Calculated properties

amorphous HfO2 bearing 6.7 OH groups per square nanometer, C atom (bonded to 3 H and N; one of 2 alike) of intact adsorbed SiMe3(NMe2), surface coverage 0.84 nm⁻² | PBEsol ΔSCF on r2SCAN+rVV10 geometries (remark: its lab check passed, but had no case like this; one small patch, and a learned potential made the glass) | core-level C 1s binding energy (from the vacuum level of the adsorbate-free surface, calibrated to one measured line): 289.96 eV
bare TiN(100), C atom (bonded to O and 2 C, and to Ti of the surface) of intact adsorbed acetone, coverage 0.86 per nm² | RPBE ΔSCF on r2SCAN+rVV10 geometries (remark: its lab check passed, but had no case like this) | core-level C 1s binding energy (from the Fermi level, calibrated to one measured line): 284.70 eV
bare Co(0001), C atom (in C4H9S; bonded to 3 H and C) of reacted BuSH (split into C4H9S (on Co) and H (on Co)), coverage 1.19 per nm² | r2SCAN ΔSCF on r2SCAN+rVV10 geometries (remark: its lab check passed, but had no case like this; other products may be lower; the hole is probably overscreened in this small cell) | core-level C 1s binding energy (from the Fermi level, calibrated to one measured line): 284.52 eV
(101) face of alpha-cristobalite SiO2 carrying 4.9 hydroxyls per square nanometre as single silanols, C atom (in C6H18N3O3Sn; bonded to 2 H, N and O) of the adsorbed product of the step O-Sn(NMe2)3* + O3 → O-Sn(NMe2)2(NMeCH2-OOOH)* (earlier: Sn(NMe2)4 binds at O-H and loses NMe2 as HNMe2), surface coverage 0.61 nm⁻² | HSE06 ΔSCF on r2SCAN+rVV10 geometries (remark: its lab check passed, but had no case like this; the product may have lower forms) | core-level C 1s binding energy (from the vacuum level of the adsorbate-free surface, calibrated to one measured line): 293.29 eV
gaseous carbon dioxide (CO2), C atom (bonded to 2 O), isolated molecule | HSE06 ΔSCF on r2SCAN+rVV10 geometries | core-level C 1s binding energy (from the vacuum level, calibrated to one measured line): 297.91 eV | core-level C 1s binding-energy shift (relative to C bonded to 4 H in gaseous CH4): 7.07 eV
bare Ir(111), C atom (in C14H17Ru; bonded to H and C, and to 2 Ir of the surface) of reacted Ru(EtCp)2 (split into C14H17Ru (on Ir) and H (on Ir)), coverage 0.98 per nm² | PBEsol ΔSCF on r2SCAN+rVV10 geometries (remark: its lab check passed, but had no case like this; other products may be lower) | core-level C 1s binding energy (from the Fermi level, calibrated to one measured line): 283.86 eV
bare Cu(111), C atom (bonded to 2 H, N and C; one of 2 alike) of intact adsorbed ethylenediamine, coverage 1.14 per nm² | PBEsol ΔSCF on r2SCAN+rVV10 geometries (remark: its lab check passed, but had no case like this; the hole is probably overscreened in this small cell) | core-level C 1s binding energy (from the Fermi level, calibrated to one measured line): 286.70 eV
F/a-Al2O3 at 7.2 F atoms nm⁻², C atom (bonded to 3 H and Al; one of 2 alike) of intact adsorbed AlMe2Cl, surface coverage 0.90 nm⁻² | r2SCAN ΔSCF on r2SCAN+rVV10 geometries (remark: its lab check passed, but had no case like this; one small patch, and a learned potential made the glass; the surface is metastable, as it has a lower form; a bond of the surface opens) | core-level C 1s binding energy (from the vacuum level of the adsorbate-free surface, calibrated to one measured line): 289.29 eV
clean (110) surface of NiAl, C atom (bonded to 2 H, C and S) of intact adsorbed EtSH, surface coverage 1.08 nm⁻² | r2SCAN ΔSCF on r2SCAN+rVV10 geometries (remark: its lab check passed, but had no case like this) | core-level C 1s binding energy (from the Fermi level, calibrated to one measured line): 285.36 eV
Si(100)-(2×1), with one F on each dimer atom, C atom (bonded to 3 H and N; one of 2 alike) of intact adsorbed HNMe2, coverage 0.85 per nm² | PBEsol ΔSCF on r2SCAN+rVV10 geometries | core-level C 1s binding energy (from the vacuum level of the adsorbate-free surface, calibrated to one measured line): 291.69 eV
bare Rh(111), C atom (in C6H5CoO; bonded to H, 2 C and Co; one of 5 alike) of the adsorbed product of the step CoCp(CO)2 → Co(C5H5)(CO)* + CO*, coverage 1.01 per nm² | RPBE ΔSCF on r2SCAN+rVV10 geometries (remark: its lab check passed, but had no case like this; the product may have lower forms; a charge-transfer final state, so the main line may lie higher) | core-level C 1s binding energy (from the Fermi level, calibrated to one measured line): 284.26 eV
O-covered Mo(110) (0.50 ML, threefold sites, 2×1), C atom (in C6H18N3Ti; bonded to 3 H and N; one of 6 alike) of the adsorbed product of the step Ti(NMe2)4 → Ti(NMe2)3* + NMe2*, surface coverage 0.89 nm⁻² | PBEsol ΔSCF on r2SCAN+rVV10 geometries (remark: its lab check passed, but had no case like this; the product may have lower forms) | core-level C 1s binding energy (from the Fermi level, calibrated to one measured line): 285.31 eV
bare RuAl(110), C atom (bonded to 2 H and 2 C; C-C 1.50 to 1.52 Å) of intact adsorbed Ru(EtCp)2, coverage 1.00 per nm² | r2SCAN ΔSCF on r2SCAN+rVV10 geometries (remark: its lab check passed, but had no case like this; partly dissociated, with a bond stretched by over 18%; at best metastable, as a reacted form is lower) | core-level C 1s binding energy (from the Fermi level, calibrated to one measured line): 285.14 eV
gaseous bis(hexafluoroacetylacetonato)palladium (Pd(hfac)2), C atom (bonded to 3 F and C; one of 4 alike), gas phase, single molecule | RPBE ΔSCF on r2SCAN+rVV10 geometries (remark: its lab check passed, but lacked some of these elements) | core-level C 1s binding energy (from the vacuum level, calibrated to one measured line): 298.19 eV | core-level C 1s binding-energy shift (relative to C bonded to 4 H in gaseous CH4): 7.35 eV
NH2/NH3-terminated AlN(0001) (3:1, one adsorbate on each top Al atom), C atom (in C4HF5; bonded to 2 F and C, and to N of the surface) of reacted hexafluorobutadiene (split into C4HF5 (with H from the slab, on N) and F (with no bond to the surface)), surface coverage 1.00 nm⁻² | r2SCAN ΔSCF on r2SCAN+rVV10 geometries (remark: its lab check passed, but had no case like this; the slab has an unscreened polarization field; the slab's own field lowers the top's lines by roughly 0.55 eV against the substrate's; other products may be lower) | core-level C 1s binding energy (from the vacuum level of the adsorbate-free surface, calibrated to one measured line): 293.82 eV
clean Ru(0001), C atom (in CH3In; bonded to 3 H and In) of reacted InMe3 (split into CH3In (on Ru) and 2 × CH3 (on Ru)), surface coverage 0.99 nm⁻² | r2SCAN ΔSCF on r2SCAN+rVV10 geometries (remark: its lab check passed, but had no case like this; other products may be lower; the hole is probably overscreened in this small cell; a charge-transfer final state, so the main line may lie higher) | core-level C 1s binding energy (from the Fermi level, calibrated to one measured line): 283.70 eV